First-principles data

MgO (space group Fm-3m), Pd on Mg's site, charge +1, spin 1/2, about D4h symmetry, nucleus: Pd with 6 O at 2.05 to 2.21 Å, part of the defect and with the most spin by HSE06 (remark: transition-metal guests' couplings missed their lab check; the orbital term is left out, and may be large) → dipolar ¹⁰⁵Pd hyperfine coupling constant T (A∥ = A$_{iso}$ + 2T) -37.2 MHz
low-cristobalite SiO$_2$(101) (single-silanol coverage: 4.9 nm⁻²), band of the O-H stretch of weakly hydrogen-bonded OH bonded to Si (the lower in wavenumber of 2 such; 2 modes per cell) at the reacting site before the step O-H* + Mo(NMe2)4 → O-Mo(NMe2)3* + HNMe2, 1.6 nm² supercell by r2SCAN+rVV10 (remark: such values missed their lab check in r2SCAN+rVV10) → intensity-weighted mean harmonic frequency 3697 cm^-1, harmonic frequency with H replaced by D 2693 cm^-1
cubic Mo$_3$Al (space group Pm$\bar{3}$n, No. 223), Nb diffusion via vacancies, Mo-site substitutional–vacancy pair, vacancy also on the Mo site by r2SCAN → Q$_{Bader}$(Nb), lowest-energy state 0.64 e, μ(Nb) in the lowest-energy state 0 μB, relaxation volume in the lowest-energy state -1.7 Å3, closest Nb-Mo contact in the lowest-energy structure 2.60 Å, closest Nb-Al contact in the lowest-energy structure 2.73 Å
α-Al2O3 (space group R-3c), Cl on O's site next to La on Al's site, charge 0, spin 1/2, about C1 symmetry, nucleus: O with 4 Al at 1.86 to 2.09 Å and 1 La at 2.81 Å, 2.81 Å from the atom with the most spin by HSE06 (remark: this charge is never the stable one) → isotropic ¹⁷O hyperfine constant A$_{iso}$ -67.0 MHz, ¹⁷O dipolar hyperfine coupling T (A∥ = a$_{iso}$ + 2T) -3.67 MHz, oxygen-17 quadrupole coupling constant (QCC) 1.47 MHz, asymmetry parameter of the electric-field-gradient (EFG) tensor 0.87, spin-up minus spin-down electron count in the atom's Voronoi cell 0.047 electrons, spin-up minus spin-down s occupation in the atom's PAW sphere 0.007 electrons
the reaction (MeCp)* → cyclo[C(CH2)CHCHCHCH]* + H* on Si-terminated HfSi(210) (axes b < c < a) by r2SCAN+rVV10//rev-vdW-DF2 (remark: the same calculation in rev-vdW-DF2 missed its lab check) → activation energy from the adsorbed reactant 1.10 eV
HZO (space group Pc, No. 7), Y atom occupying a Zr lattice site adjacent to a F atom occupying an O lattice site, 0 charge state, polar o-phase, Hf and Zr ordered on alternate (001) planes, O site with O–Zr = 2.04–2.16 Å (×2) and O–Hf = 2.13 Å (×1) by r2SCAN (remark: such values missed their lab check, which had only other elements) → initial-state Zr 3d BE shift vs. pristine bulk (one atom, 3.0 Å from defect center) 0.16 eV
Mo(NH$_2$)(PF$_3$)$_4$_ads → Mo(PF$_3$)$_4$_ads + NH$_2$_ads on Mo$_2$N(001) (β phase, Mo/N surface termination) by harmonic transition-state theory on rev-vdW-DF2 (remark: this method missed its lab check on barriers; only an estimate, as no saddle converged) → log10 k$_{fwd}$ (s⁻¹) at 200 °C 3.4, log10 k$_{fwd}$ (s⁻¹) at 300 °C 5.2, log10 k$_{fwd}$ (s⁻¹) at 400 °C 6.5, base-10 logarithm of the per-site reverse rate constant in s⁻¹ at 300 °C and unit coverages 3.1
hexagonal Ta$_5$N$_6$ (space group P6$_3$/mcm, No. 193), diffusion of interstitial In by optB86b-vdW on r2SCAN geometries (remark: not checked against measurements; a lower path may be missing; may be a little too low, as the path may rely on the cell's periodic images) → barrier to long-range 3D migration 6.25 eV, formation energy of the highest transition state for In migration, referenced to bulk In 11.02 eV, direct interstitial hopping barrier (no intermediate substitutional configuration) 14.06 eV
amorphous In2O3, O atom (bonded to 4 In at 2.08 to 2.58 Å), defect-free, quenched sample 5 by r2SCAN (remark: such values missed their lab check; a learned potential made the glass) → ¹⁷O quadrupole coupling C_Q (eQV_zz/h) 4.55 MHz, EFG tensor asymmetry 0.40
clean (11$\bar{2}$0) surface of AlN, neutral Sn atom on Al's site, 1.07 nm² surface cell by r2SCAN+rVV10 (remark: its k-points omit Γ, so the gap may be too wide; the reference has a trapped carrier, so it depends on that one's depth) → highest occupied level of the slab (with Sn in the fifth atomic layer, relative to vacuum) -3.24 eV, lowest unoccupied level of the slab (with Sn in the fifth atomic layer, relative to vacuum) -2.74 eV
Zr impurity at the (11$\bar{2}$4) symmetric tilt boundary with [1$\bar{1}$00] tilt axis in hexagonal close-packed Ru, 1 solute atom per 0.65 nm² by r2SCAN (remark: only its sign was checked against measurements; the host has moments that may be an artifact) → Rice-Wang change in work of separation per solute atom, solute at its most stable site on either fracture surface (negative if embrittling) -0.80 eV, change in work of separation per unit area (solute at its most stable site on either fracture surface) -0.20 J/m2
Al(CH$_3$)$_3$ on acac-precovered Rh(111) (1.3 acac/nm²), 1.57 nm² cell, acac: acetylacetonate by RPBE//rev-vdW-DF2 (remark: the same calculation in rev-vdW-DF2 missed its lab check on clean surfaces; the clean surface's cell may differ in width) → adsorption energy difference from the bare surface (positive if weaker) 0.26 eV
Si–N bond rupture upon H$_3$PO$_4$ attack on the silicon nitride model compound SiF$_3$-NHSiH$_3$ in aqueous media, 6 additional explicit water molecules, 1 M etchant, associative mechanism by ωB97M-V/C-PCM//B3LYP-D4 (remark: this method missed its lab check) → free energy of adduct intermediate IM3 with respect to the isolated reactants at 25 °C -19.3 kJ mol⁻¹, ΔG‡ of TS4 (H transfer) measured from the separated reactants at 25 °C -6.7 kJ mol⁻¹, free energy of the adduct INT4 relative to the isolated reactants at 25 °C -14.1 kJ mol⁻¹, relative free energy ΔG of the Si–N bond-breaking transition state TS5 at 25 °C (separated reactants taken as zero) 28.2 kJ mol⁻¹, G$_{rel}$ of the product complex (25 °C, reference: infinitely separated reactants) -37.4 kJ mol⁻¹
solid LaF$_3$ (space group P-3c1), etch reaction LaF3(s) + 3 NH3(g) → La(NH2)3(g) + 3 HF(g) by RPBE//r2SCAN+rVV10 (remark: only r2SCAN+rVV10 has a lab check's verdict) → energy of the overall reaction per atom removed 7.08 eV
V_O with added N near the a-Al$_2$O$_3$/a-InGaZn$_4$O$_7$ interface, z = 6.4 Å into amorphous InGaZn$_4$O$_7$, with z = 0 at interface 1 by r2SCAN (remark: one site in one model; shallow levels aren't counted; the passivant doesn't stay bonded at the defect; a nearby site is lower; a lower state of another sort isn't counted; includes a wider rearrangement of the stack; a more oxidized form may be more stable) → stable charge state at the VBM of amorphous InGaZn$_4$O$_7$ 5 e
Cu substituting for Sc at the coincidence interface of Al3Sc(111) with Ru(0001), substituting on the most open Sc site, one solute atom per 0.87 nm², matched at 3:13 surface cells, rotated by 16.1°, Ru strained by 2.7% and 2.7% by r2SCAN (remark: not checked against measurements; an idealized interface, with no sites tried inside the Ru) → ΔE$_{seg}$ from a substitutional site in bulk Al$_3$Sc (negative = attractive) -0.35 eV
non-crystalline In-Ga oxide of metal composition In:Ga = 1:5, O atom (neighbours Ga at 1.87 Å (which has 4 O), Ga at 1.89 Å (5 O), Ga at 1.99 Å (5 O)), non-defective cell, melt-quench realization 5 by r2SCAN ΔSCF (remark: not checked against measurements; a learned potential made the glass) → ΔBE(O 1s) relative to the O mean in the defect-free film -0.11 eV
non-crystalline In-Ga oxide of metal composition In:Ga = 1:2, O atom (bonded to 1 In and 2 Ga; to 2 Ga without the defect; 3.00 Å from the defect) at an O vacancy holding two H (charge +2; as one H on metal and a hydroxyl; the missing O was bonded to 2 In and 1 Ga; nearest metals Ga at 1.9 Å, In at 2.7 Å, Ga at 3.0 Å, Ga at 3.2 Å and In at 3.4 Å) by r2SCAN (remark: such values missed their lab check; a learned potential made the glass) → ¹⁷O quadrupole coupling C_Q (eQV_zz/h) 4.31 MHz, EFG tensor asymmetry 0.08
InGaZnO$_4$ in the amorphous phase, In atom (bonded to 6 O; 3.73 Å from the defect) at an O vacancy with one H 2.7 Å away (charge -1; as H on metal; the missing O was bonded to 1 In and 2 Zn; the metals nearest to the vacant site are Zn at 1.2 Å, Zn at 1.8 Å, In at 2.3 Å, Ga at 2.9 Å and Ga at 2.9 Å) by r2SCAN (remark: not checked against measurements; a learned potential made the glass; metals trap two of the electrons, and in HSE06 such forms are almost never as stable as charge +1; without the cell's charged background, about 0.2 eV higher per unit of positive charge; with the core hole its sign may differ) → In 1s XPS binding energy shift (initial-state approximation) referenced to the mean of all In sites in the defect-free film 0.11 eV, In 1s binding energy shift in the initial-state approximation, relative to the same atom without the defect 0.06 eV
hydroxylated monoclinic HfO2(-111), with 2.3 terminal OH and 2.3 bridging OH per nm², reaction O-H* + Sb(OEt)3 → O-Sb(OEt)2* + EtOH (first ligand exchange), 1.31 nm² cell by transition-state theory on ωB97M-V//r2SCAN+rVV10 (remark: r2SCAN+rVV10 missed its lab check on barriers; crowded by its periodic images; other bonds change too; the products lie above the transition state; the saddle may be that of another motion) → log10 of the rate constant in s⁻¹ from the adsorbed state at 100 °C 7.0, log10 of the rate constant in s⁻¹ from the adsorbed state at 200 °C 8.4, log10 of the rate constant in s⁻¹ from the adsorbed state at 300 °C 9.3, log10 of the rate constant in s⁻¹ from the adsorbed state at 400 °C 10.0
HCOOH* → HCO* + OH* on PF$_3$/Mo(110) (PF$_3$ precoverage = 3.6 nm⁻²), 1.12 nm² surface supercell by rev-vdW-DF2 (remark: not checked against measurements) → Δ$_r$E for separately adsorbed species -1.53 eV
Nb$_2$O$_5$ glass, reaction Nb-O + H2S → Nb-SH + H-O of one molecule with one Nb-O bond, for one 2.01 Å Nb–O bond chosen for its low-energy transition state, attacked Nb coordinated by 5 O, leaving O by 2 Nb, Nb–O–Nb angle 151° by r2SCAN on r2SCAN+rVV10 geometries (remark: not checked against measurements; a learned potential made the glass; other bonds change too; the search is unsure in glasses with a metal) → ΔE(free molecule + empty glass → pre-reaction complex) 0.11 eV
WCl$_5$ on Si-terminated tetragonal WSi$_2$(112) with 3.2 N(CH$_3$)$_2$ nm⁻² preadsorbed, 1.24 nm² surface supercell by optB88-vdW//rev-vdW-DF2 (remark: the same calculation in rev-vdW-DF2 missed its lab check on clean surfaces) → E$_{ads}$ (negative if bound) -2.07 eV, adsorption energy difference from the bare surface (positive if weaker) 0.82 eV
O adsorbed on clean ZrN(100), coverage 2.4 nm⁻², surface unit cell of 0.84 nm² by rev-vdW-DF2//r2SCAN+rVV10 (remark: a rebuilt layer, which a real surface needn't reach) → electron work function 3.66 eV, change in work function from the unmodified surface 0.94 eV
unpassivated β-Si$_3$N$_4$(0001), reaction SiCl3* → SiCl2* + Cl* (further dissociation; following Si2Cl6 → SiCl3* + SiCl3*; the grafted Si is bonded to one N of the surface; SiCl3 = trichlorosilyl), surface cell area 1.50 nm² by ωB97M-V//r2SCAN+rVV10 (remark: not checked against measurements; other bonds change too; the starting surface has a lower form) → E$_a$,rev 3.51 eV
amorphous oxide with a metal composition of In:Ga:Zn = 3:2:1, O atom (bonded to 2 Ga and 1 Zn at 1.83 to 2.06 Å), non-defective cell, melt-quench realization 7 by HSE06 on r2SCAN geometries (remark: such values missed their lab check; a learned potential made the glass; the sign means little, as η is near 1) → ¹⁷O quadrupole coupling C_Q (eQV_zz/h) 3.56 MHz
α-Ga2O3 (R-3c) with F on 4.17% of the O sites (2.6×10²¹ cm⁻³), periodic array of neutral dopants, at the undoped r2SCAN lattice, no spin-orbit coupling by r2SCAN (remark: not checked against measurements) → ΔE$_V$ on doping (host-core aligned) -0.078 eV, retained spectral weight at the valence band maximum (VBM) 91 %, F-projected weight of the valence-band edge 0.2 %, change in CBM energy due to doping, with the host atom cores as reference -0.200 eV, spectral weight retained by the conduction band edge 99 %, CBM weight on F 1.0 %
bare Ti(0001), surface Ti atom (bonded to 9 Ti, and to Cl of the adsorbate; level with the adsorbate-free surface's top heavy atom; one of 5 alike) beside the adsorbed product of the step MoCl5 → MoCl4* + Cl*, coverage 0.84 per nm² by PBEsol ΔSCF on r2SCAN+rVV10 geometries (remark: its lab check passed, but had no case like this; the product may have lower forms) → Ti 2p3/2 binding energy (referenced to the Fermi level, calibrated to one measured line) 453.69 eV, Ti 2p3/2 binding energy shift relative to the substrate peak -0.05 eV
adsorbate-free Ir(111), band of the C-C stretch of CH bonded to two C and Pt (mixed with the bend of CH bonded to two C and Pt; bend of CH bonded to two C, Ir and Pt; the highest in wavenumber of 3 such; one mode per cell) at the reacting site after the step Pt(MeCp)Me3 → C9H15Pt* + H* (Pt(MeCp)Me3 dissociates at a C-H bond of the ring's methyl), 1.0 nm² supercell by PBEsol (remark: not checked against measurements; the product may have lower forms) → integrated IR absorption intensity per cell, polarised along the surface normal 0.6 km/mol
cubic yttria (space group Ia$\bar{3}$, No. 206), Zr atom occupying an Y lattice site adjacent to a Zr atom occupying an Y lattice site, charge -1, spin 1/2, on the Y site with 6 O at a mean 2.28 Å and the Y site with 6 O at a mean 2.28 Å, about C1 symmetry, nucleus: O with 4 Y at 2.23 to 2.31 Å, 4.07 Å from the atom with the most spin by PBEsol on HSE06 geometries → isotropic ¹⁷O hyperfine constant A$_{iso}$ -7.65 MHz, ¹⁷O dipolar hyperfine coupling T (A∥ = a$_{iso}$ + 2T) -1.94 MHz, oxygen-17 quadrupole coupling constant (QCC) -0.83 MHz, spin-up minus spin-down electron count in the atom's Voronoi cell 0.039 electrons
non-crystalline Ga-Zn oxide of metal composition Ga:Zn = 1:5, Zn atom (bonded to 5 O; 2.78 Å from the defect) at interstitial H (charge +1; as a hydroxyl; nearest metals Zn at 2.4 Å, Zn at 2.5 Å, Zn at 2.6 Å, Zn at 2.8 Å and Zn at 2.8 Å) by r2SCAN (remark: such values missed their lab check; a learned potential made the glass) → ⁶⁷Zn quadrupolar coupling constant C_Q -26.0 MHz, EFG tensor asymmetry 0.69
bare Co(0001), ordered monolayer of the alkyne C20H38 (R-C≡CH → RCC* + ½ H2, R = octadecyl), 5.44 molecules per nm², 2 per cell by optB88-vdW on rev-vdW-DF2 geometries (remark: not checked against measurements; uncertain by about 0.2 μB) → spin moment of the ferromagnetic slab after coating minus that before -1.8 μB per molecule